We ran optB88-vdW on Te substituting for Se in TaSe2 (P63/mmc) (1 in 16) (remark: doubtful: it includes the strain energy of another functional's geometry) and found that its substitution energy is 0.81 eV.